DFT results

crystal & symmetry & case & method & remark & result \\
\hline
Ba2CdAs2 & Ibam & - & SCAN+rVV10 & - & calculated electronic band gap 0.96 eV \\
tetragonal GaAg$_{2}$BSe$_{4}$ & I$\bar{4}$2m & - & WC & doubtful: it includes the strain energy of another functional's geometry & ΔE vs. I$\bar{4}$ order 61.15 meV/atom \\
Ba3Cu2P4 & C2/m & on the lattice of Ba3Ag2P4 & hybrid DFT (HSE06) & - & calculated electronic band gap 0.00 eV \\
rhombohedral Al$_{4}$Rh$_{2}$Mn & R$\bar{3}$m & - & DFT-PBEsol & - & N(E) within ~0.2 eV of E$_{F}$ 0.347 states/eV per atom; degree of spin polarisation around E$_{F}$ -20.82 %; largest single-site spin moment (m$_{max}$) 2.935 μ_B; magnetocrystalline anisotropy energy (positive for an easy axis) 0.005 meV/atom; MAE per unit volume (positive for easy-axis anisotropy) 0.056 MJ/m³; orbital moment m$_{orb}$ of the most strongly magnetic element 0.027 μ_B \\
monoclinic C$_{18}$H$_{19}$Br$_{2}$FeN$_{6}$O$_{3}$S$_{2}$ & Cc & - & rVV10 & without LO-TO splitting & highest optical phonon frequency at Γ 3484 cm⁻¹ \\
C15b Laves phase SnCu$_{4}$Mg & - & - & DFT (r2SCAN) & - & cell volume per atom 14.2 A^3/atom \\
CsRbSnI6 & P4/nmm & - & PET-OMat-S (machine-learned potential) & - & cell volume per atom 47.7 A^3/atom \\
rhombohedral SnCdPb$_{2}$Te$_{4}$ & R3m & at p = 0.5 GPa & DFT-PBEsol & - & cell volume per atom 30.8 A^3/atom \\
monoclinic AlLaBaS$_{4}$ & P2$_{1}$/m & - & DFT (r2SCAN) & - & hole effective mass m$_{h}$* harmonically averaged over directions 0.685 mₑ \\
tetragonal Pb$_{6}$ScCa & P4/mmm & - & DFT-PBEsol & doubtful & N(E) within ~0.2 eV of E$_{F}$ 0.604 states/eV per atom \\
orthorhombic ZnMg$_{2}$PbTe$_{4}$ & Pmm2 & - & DFT-PBEsol & - & lowest ω$_{opt}$(Γ) (< 0 if imaginary) 17.24 cm⁻¹; average high-frequency dielectric constant 7.711; n$_{∞}$ (orientational average) 2.777 \\
orthorhombic selenium & Cmme & - & r2SCAN+D3(BJ) & - & longest Se–neighbour distance in the first coordination sphere 2.158 Å \\